Simulation summary

| Compound | Space group | System | Theory | Remark | Result |
|---|---|---|---|---|---|
| decomposition of surface-bound Ru(cyclo-CH<sub>2</sub>CHCHCHCHCH) to adsorbed Ru and adsorbed cyclo-CH<sub>2</sub>CHCHCHCHCH on ruthenium (10-15) | - | - | harmonic transition-state theory on rev-vdW-DF2 | this method missed its lab check on barriers; an adsorbate's ring lies on the surface, and has nearly left its metal; DFT didn't follow the whole path | log10 of the forward rate constant in s⁻¹ (200 °C) 1.4; log10 of the forward rate constant in s⁻¹ (300 °C) 3.4; log10 of the forward rate constant in s⁻¹ (400 °C) 4.7 |
| shorted MIM capacitor with a wurtzite Al<sub>0.67</sub>Sc<sub>0.33</sub>N(0001) dielectric and Mo(110) electrodes | - | 8 cation planes thick, ordered alloy with zigzag chains of the rarer cation, bcc Mo strained to fit the film, abrupt single-domain model, with Al in place of the metal of the electrode's first plane at its top interface, polarized toward the top interface | LDA on r2SCAN+rVV10 geometries | not checked against measurements; an electrode reconstructed | shift of the top interface's electron barrier from the unmodified interface's -0.09 eV |
| rutile (titanium dioxide) | - | Zn dopant on a Ti site (ZnTi), total spin moment of 1 μB in the -1 charge state and 0 μB in the -2 charge state | HISS + one-dimensional multiphonon theory with HSE06 coupling | one charge is never the lowest (negative U); depends on the cell's size; the host also self-traps holes; from an extrapolated curve; other routes probably dominate; such values missed their lab check badly, and real capture can be far faster | direct multiphonon capture cross-section at 300 K (hole capture at charge -2) 6.5e-15 cm² |
| SiO<sub>2</sub>(101) (α-cristobalite, 4.9 single silanols/nm²) | - | band of the Si-O stretch of OH bonded to Si (mixed with the bend of OH bonded to Si; motion of the slab's own bonds; 7 modes per cell) at the reacting site before the step O-H* + Si(nPr)(OMe)3 → O-Si(OMe)3* + C3H8, cell area 1.6 nm² | r2SCAN+rVV10 | not checked against measurements | infrared intensity (per cell, field normal to the surface) 590 km/mol |
| molybdenum disulphide | P6<sub>3</sub>/mmc | 2H polytype, pure shear stress on the (0001) plane in the [2-1-10] direction | r2SCAN+rVV10 | - | strain normal to the plane (at 8.8% shear strain) 1.2 %; strain normal to the plane (at 10.5% shear strain) 1.5 % |
| magnesium oxide | - | S interstitial (S<sub>i</sub>), most stable configuration on the diffusion path | PBEsol | a rival form or path lies close; not checked against measurements | relaxation volume (charge 0) 30.0 Å³ |
| α-AlF<sub>3</sub>(01-12) at the pentacoordinated surface site | - | ligand transfer F* + CCl4 → Cl* + CFCl3, which hands Cl to a top Al atom (originally bonded to 5 F), 1.92 nm² surface cell | r2SCAN+rVV10 | - | zero-point correction to the adsorption energy before reaction 0.02 eV |
| amorphous phase of In-Ga-Zn-O with 4:1:1 cation stoichiometry | - | In atom (neighbours O at 2.07, 2.11, 2.22, 2.22, 2.26 and 2.30 Å; nearest metal Ga at 3.06 Å; 2.69 Å from the defect) at interstitial H (charge +1; as a hydroxyl; nearest metals In at 2.4 Å, In at 2.6 Å, In at 2.7 Å, Ga at 2.8 Å and Ga at 2.8 Å) | r2SCAN | not checked against measurements; a learned potential made the glass; includes a lasting rearrangement of the glass; without the cell's charged background, about 0.2 eV higher per unit of positive charge; with the core hole its sign may differ | initial-state In 1s binding-energy shift (relative to its element's mean in the defect-free film) 0.19 eV; initial-state In 1s binding-energy shift (relative to the same atom without the defect) 0.51 eV |
| ordered Hf<sub>0.5</sub>Zr<sub>0.5</sub>O<sub>2</sub> | P2<sub>1</sub> | Ag interstitial (Ag<sub>i</sub>), chemically ordered alloy, growth conditions giving the lowest formation energy, Δμ(Ag) = 0 eV with respect to elemental Ag | r2SCAN with HSE06 band edges | a lower state may be missing; the guest may have taken a host atom's site; not checked against measurements | formation energy with Fermi level at valence band top (charge -1) 11.28 eV |
| aluminum nitride | - | W dopant on an Al site (WAl), charge +1, spin 1, about C3v symmetry, nucleus: Al with 4 N at 1.89 to 1.91 Å, 3.26 Å from the atom with the most spin, mean of 3 alike | PBEsol on HSE06 geometries | the sign means little, as η is near 1 | quadrupole coupling eQVzz/h of ²⁷Al -1.69 MHz |
| amorphous In-Zn oxide (In:Zn = 1:1) | - | O atom (bonded to 3 In and 1 Zn; 3.31 Å from the defect) at an O vacancy with one H 3.4 Å away (charge -1; as H on metal; the missing O was bonded to 3 In and 1 Zn; the metals nearest to the vacant site are Zn at 1.6 Å, In at 1.9 Å, In at 1.9 Å, In at 2.8 Å and In at 3.4 Å) | r2SCAN | not checked against measurements; a learned potential made the glass; it may ionize in a larger cell; metals trap two of the electrons, and in HSE06 such forms are almost never as stable as charge +1; without the cell's charged background, about 0.2 eV higher per unit of positive charge; with the core hole its sign may differ | initial-state O 1s binding-energy shift (relative to its element's mean in the defect-free film) 0.34 eV; initial-state O 1s binding-energy shift (relative to the same atom without the defect) -0.01 eV |
| dissociation of adsorbed Mo(C<sub>6</sub>H<sub>6</sub>)<sub>2</sub> into adsorbed Mo(C<sub>6</sub>H<sub>6</sub>) and C<sub>6</sub>H<sub>6</sub> on the Si-terminated Mo<sub>5</sub>Si<sub>3</sub>(110) surface | - | - | harmonic transition-state theory on rev-vdW-DF2 | this method missed its lab check on barriers; the path may rise further; only an estimate, as no saddle converged | log10 of the forward rate constant in s⁻¹ (200 °C) -9.4; log10 of the forward rate constant in s⁻¹ (300 °C) -5.4; log10 of the forward rate constant in s⁻¹ (400 °C) -2.6; log10 of the backward rate constant in s⁻¹ (300 °C, per site at unit coverages) -24.3; log10 of the reaction probability per collision from the gas (300 °C) -13.0 |
| hexagonal germania | - | Y dopant on a Ge site (YGe), charge 0, spin 1/2, about C1 symmetry, nucleus: Ge with 4 O at 1.73 to 1.74 Å, 4.43 Å from the atom with the most spin | r2SCAN on HSE06 geometries | a lower, rearranged state exists | quadrupole coupling eQVzz/h of ⁷³Ge 7.37 MHz; net spin on the atom (in its Voronoi cell) 0.000 electrons |
| HfO<sub>2</sub>-on-SiO<sub>2</sub> dielectric stack on the (001) surface of silicon | - | O vacancy (charge +2; 3.5 Å into the amorphous HfO2 from the SiO2/HfO2 interface nearest the channel's upper face; nearest its centre are O at 0.3 Å, Hf at 2.1 Å and Hf at 2.2 Å) in a stack | PBEsol on HSE06 geometries | atoms' shifts narrowly missed their lab check; one small model of the interface; atoms move off their sites; the defect has rebonded away from its first site | initial-state O 1s binding-energy shift caused by the defect (one atom 0.3 Å from the defect's centre) 0.71 eV; initial-state Hf 4f binding-energy shift caused by the defect (one atom 2.1 Å from the defect's centre) 0.28 eV; initial-state Hf 4f binding-energy shift caused by the defect (one atom 2.2 Å from the defect's centre) 0.28 eV; initial-state Hf 4f binding-energy shift caused by the defect (one atom 2.3 Å from the defect's centre) 0.81 eV; initial-state O 1s binding-energy shift caused by the defect (one atom 2.6 Å from the defect's centre) 0.10 eV; initial-state O 1s binding-energy shift caused by the defect (one atom 2.7 Å from the defect's centre) 0.09 eV |
| bare Si0.5Ge0.5(100), with buckled dimers (p(2×2)) | - | Xe atom (no bond to the surface) of reacted XeF2 (split into Xe (with no bond to the surface) and 2 × F (on Si)), coverage 0.82 per nm² | HSE06 ΔSCF on r2SCAN+rVV10 geometries | its lab check passed, but had no case like this; one random arrangement of the alloy; other products may be lower | core-level Xe 3d5/2 binding energy (from the vacuum level of the adsorbate-free surface, calibrated to one measured line) 675.26 eV |
| silicon carbide | P6<sub>3</sub>mc | substitutional Cl on the C site at the Si core of the basal 90° Shockley partial dislocation, 4H polytype, Burgers vector 1/3⟨1-100⟩, line along ⟨11-20⟩, glide plane (0001), core structure: glide set, with the single-period reconstruction, one defect per 12.3 Å of line | r2SCAN | this method missed its lab check in Si | binding energy to the dislocation (positive if they attract, Fermi level 0.51 eV above the valence band) 1.48 eV; binding energy to the dislocation (positive if they attract, Fermi level 2.07 eV above the valence band) 2.67 eV |
| Si3H8 adsorbed on Si-terminated TaSi2(10-12) precovered with 15.7 F per nm² | - | 1.53 nm² cell | optB88-vdW//rev-vdW-DF2 | the same calculation in rev-vdW-DF2 missed its lab check on clean surfaces; the surface itself rearranges; the layer rearranges into a lower form than its reference; an adsorbed state may be short-lived; it may split as it lands; the layer has a lower arrangement that the search missed; the search may have missed a lower arrangement of the layer; may include a further rebuilding of the surface; the clean surface was searched harder than the layer; it binds differently on the clean surface | change in adsorption energy from the clean surface (positive if weaker) 0.38 eV |
| zircon-type hafnium silicate | - | Ti dopant on a Hf site paired with a F dopant on an O site (TiHf–FO), charge -1, Cs symmetry, local vibrational mode: the only one, mainly a stretch of Si-F, in a phonon gap | PBEsol at r2SCAN's lattice | its lab check passed, but had no case like this | harmonic wavenumber 736 cm-1 |
| monoclinic gallium(III) oxide | - | Al interstitial (Al<sub>i</sub>), charge state +3, free-carrier scattering neglected, defect concentration 1 × 10²⁰ cm⁻³, directionally averaged | PBEsol (partly with r2SCAN force constants) + T-matrix and Boltzmann transport | the same calculation in r2SCAN missed its lab check on dopants that give free carriers; the defect's scattering is probably a little low; probably a little high, from the phonon mesh | reduction of the lattice thermal conductivity at 300 K 33 %; added thermal resistivity at 300 K 29 m K/kW |
| clean Si(100)-p(2×2) surface with asymmetric dimers | - | N atom (in C2H6N; bonded to 2 C, and to Si of the surface) of the adsorbed product of the step HfCp(NMe2)3 → Hf(C5H5)(NMe2)2* + NMe2*, adsorption density 0.85 nm⁻² | PBEsol ΔSCF on r2SCAN+rVV10 geometries | not checked against measurements; the product may have lower forms | core-level N 1s binding-energy shift (relative to N bonded to 2 C and Hf in gaseous HfCp(NMe2)3, a mean over 3 such atoms) 0.14 eV |
| p(2×2)-O on Ir(111) at a quarter monolayer in fcc hollows | - | band of the bend of CH bonded to two C and Ru (mixed with the skeletal bend at CH bonded to two C and Ru; the 6th highest in wavenumber of 6 such; 5 modes per cell) at the reacting site after the step RuCp2 → Ru(C5H5)* + C5H5*, cell area 1.0 nm² | r2SCAN+rVV10 | the product may have lower forms | share of the named motion in the band 70 % |
| (111) face of TiN with NH filling all positions of the missing next nitrogen layer | - | Cl atom (in Cl3Si; bonded to Si; accepting 2 H bonds from N; one of 3 alike) of the adsorbed product of the step N-H* + SiCl4 → N-SiCl3* + HCl, adsorption density 1.08 nm⁻² | PBEsol ΔSCF on r2SCAN+rVV10 geometries | its lab check passed, but had no case like this; an idealized termination; the product may have lower forms | core-level Cl 2p3/2 binding energy (from the Fermi level, calibrated to one measured line) 200.43 eV |
| gaseous Mo(SiH3)CpCl2 | - | - | PBE0-D3(BJ)//ωB97X-D3(BJ) | the singlet is spin-contaminated, so the true gap may be twice this | energy of the singlet relative to the triplet 9.3 kJ/mol |
| IrSi | Pnma | dissolved K, rich limits set by the pure elements or spontaneous vacancies, ignoring other compounds | RPBE on r2SCAN geometries | the same calculation in r2SCAN missed its lab check; may not be converged with the cell's size; this route is in doubt | equilibrium activation energy of diffusion by Si vacancies, from its most stable site (Ir-rich) 2.06 eV; equilibrium activation energy of diffusion by Si vacancies, from its most stable site (Si-rich) 5.38 eV |
| platinum | Fm-3m | O_i at the 1/2⟨110⟩ 60° dislocation, b = 1/2⟨110⟩, ξ ∥ ⟨110⟩, (111) glide plane, defect repeated periodically every 8.3 Å along the line | r2SCAN on PBEsol geometries | this method missed its lab check in other metals | binding energy to the dislocation (positive if they attract) 1.19 eV |
| amorphous In-Zn oxide (In:Zn = 5:1) | - | O atom (bonded to 4 In at 2.16 to 2.39 Å), defect-free, quenched sample 4 | r2SCAN with semicore states | such values missed their lab check; a learned potential made the glass | quadrupole coupling C_Q of ¹⁷O 2.68 MHz |
| hafnium | P6<sub>3</sub>/mmc | stretched along [2-1-10], otherwise unconstrained | RPBE | - | true tensile stress (at 1% tensile strain) 1.38 GPa; true tensile stress (at 2.5% tensile strain) 3.17 GPa; true tensile stress (at 5% tensile strain) 5.29 GPa; true tensile stress (at 6.2% tensile strain) 5.68 GPa; true tensile stress (at 6.8% tensile strain) 5.69 GPa; true tensile stress (at 7.5% tensile strain) 5.65 GPa |
| Pt substituting for W in amorphous W<sub>4</sub>N | - | arithmetic mean over sites | r2SCAN | a learned potential made the glass | Bader charge of Pt -1.22 e; Bader volume of Pt 19.3 Å³; magnetic moment of Pt 0 μB; distance from Pt to its nearest atom 2.50 Å |
| OH-terminated amorphous InGaZnO<sub>4</sub> (6.9 OH nm⁻²) | - | band of the O-H stretch of hydrogen-bonded OH bonded to In and Zn (one mode per cell) at the reacting site before the step O-H* + O-SiH2(NHtBu)* → (O)2SiH2* + tBuNH2 (earlier: SiH2(NHtBu)2 binds at O-H and loses NHtBu as tBuNH2), cell area 1.2 nm² | r2SCAN+rVV10 | such values missed their lab check in r2SCAN+rVV10; one small patch, and a learned potential made the glass; rough for a hydrogen-bonded group | anharmonic wavenumber (Morse estimate) 3449 cm-1 |
| a-Al<sub>2</sub>O<sub>3</sub>-coated MoS<sub>2</sub> monolayer | - | Mo atom (bonded to 5 S at 2.36 to 2.38 Å; 2.3 Å from the defect's centre; 3.0 Å into the monolayer MoS2 from the other interface) at an S vacancy (charge -1; spin moment 1 μB; 1.6 Å into the monolayer MoS2 from the interface) in a stack | PBEsol ΔSCF on HSE06+D3(BJ) geometries | atoms' shifts narrowly missed their lab check; one small model of the interface | initial-state part of the Mo 3d shift (relative to the mean line inside the monolayer MoS2 without the defect) -0.57 eV |
| atomic I adsorbed on Ni/Si-terminated NiSi(111) precovered with 13.0 O per nm² | - | 1.16 nm² cell | rev-vdW-DF2 | this method missed its lab check on clean surfaces; the surface itself rearranges; the layer rearranges into a lower form than its reference; may include a further rebuilding of the surface | adsorption energy (negative if bound) -1.57 eV; change in adsorption energy from the clean surface (positive if weaker) 1.23 eV |
| the transition state of the gas-phase ligand exchange SiH2I2 + Si(CH3)3(N(CH3)2) → SiHI2N(CH3)2 + SiH(CH3)3 | - | singlet path | ωB97X-D3(BJ) | - | Si-H distance (breaking bond) 1.69 Å; Si-H Mayer bond order (breaking bond) 0.41; Si-N distance (breaking bond) 2.13 Å; Si-N Mayer bond order (breaking bond) 0.48; Si-N distance (forming bond) 1.81 Å; Si-N Mayer bond order (forming bond) 0.87 |